When Ga incorporated on the Sn sublattice in Ge5 Se1 Sn1 Te5 (space group Pm) (1 of 4 replaced) is calculated with SevenNet-l3i5 (machine-learned potential), the substitution energy is 0.19 eV.
When Ge incorporated on the As sublattice (site 1 of 2) in As3 Be2 P1 Si2 (space group C2) (Ge doping level: 4.17%) is calculated with r²SCAN, the lattice constant a is 11.76 Å, the lattice constant b is 5.286 Å, the lattice constant c is 5.275 Å, the mean distance from the doped site to its 4 nearest neighbours is 2.310 Å and the change in volume per atom is 0.045 %.